Simulation summary

tetragonal GdIr2Ge2 (P4/nmm) was studied in r²SCAN, where its net magnetic moment μ equals 0.00 μ_B/atom.

Within r²SCAN, NaAsTeO6 (P312) is found to have a V/N of 12.4 Å3/atom.

tetragonal Zr2RhPd (P4/mmm) was studied in r²SCAN, where its net magnetic moment μ equals 0.00 μ_B/atom.

Within GGA-PBE, rhombohedral Eu2VBr6 (R-3) is found to have a net magnetic moment μ of 1.89 μ_B/atom.